Task: estimate the r2SCAN result for Y3Mg4 in P63/m.
Answer: formation energy 0.0 eV per atom

Q: What does r2SCAN+rVV10 give for C₁₀H₁₂N₄O₅S in P1?
A: The formation energy is -0.4 eV per atom.

Task: estimate the r2SCAN+rVV10 result for K₂CeSbSe₄ in P2/m.
Answer: formation energy -1.4 eV per atom

Task: estimate the r2SCAN result for intermetallic CaMg₂Sn₂ in I4/mmm.
Answer: formation energy -0.4 eV per atom

Task: estimate the r2SCAN result for intermetallic Sr₂Ag₁₅Zn₂ in R3̄m.
Answer: formation energy -0.1 eV per atom

Q: What does r2SCAN give for Ca₄SnS₅ (calcium tin sulfide) in I4/mmm?
A: The formation energy is -2.0 eV per atom.

Q: What does r2SCAN+rVV10 give for Tl₃PbIn₃I₈ (thallium lead indium iodide) in R3̄m?
A: The formation energy is -0.6 eV per atom.

Q: What does r2SCAN+rVV10 give for KTlCdBr₄ (potassium thallium cadmium bromide) in P2₁/m?
A: The formation energy is -1.3 eV per atom.

Q: What does r2SCAN+rVV10 give for Rb₃ErSc₂Se₆ (rubidium erbium scandium selenide) in C2/m?
A: The formation energy is -1.9 eV per atom.

Q: What does r2SCAN+rVV10 give for Tl₆ReCl₁₂ (thallium rhenium chloride) in R3̄?
A: The formation energy is -1.0 eV per atom.

Task: estimate the r2SCAN+U result for Mn3O5F in P-1.
Answer: formation energy -2.0 eV per atom

Q: What does r2SCAN give for Li₄GeTcO₆ in C2?
A: The formation energy is -2.1 eV per atom.

Task: estimate the r2SCAN+rVV10 result for osmium trichloride in R3̄m.
Answer: formation energy -0.6 eV per atom
When OsCl3 (phase not stated) is measured, the formation enthalpy is -190.4 kJ/mol, or -0.4933 eV/atom (298 K).

Task: estimate the r2SCAN+rVV10 result for Ba₂ZnSnN (barium zinc tin nitride) in P2₁/m.
Answer: formation energy -0.7 eV per atom

Task: estimate the r2SCAN+rVV10 result for CsRbCdBr₄ (cesium rubidium cadmium bromide) in Ama2.
Answer: formation energy -1.6 eV per atom

Task: estimate the r2SCAN+rVV10 result for Rb₂Sb₃ (rubidium antimonide) in Fmmm.
Answer: formation energy -0.5 eV per atom